[r2SCAN+rVV10] orthorhombic CsCu₃TiS₄ [C222₁, orthorhombic], species: Cu: energy to give off solid Cu = 0.37 eV per Cu atom, mass fraction released as Cu in the first step = 9.5 %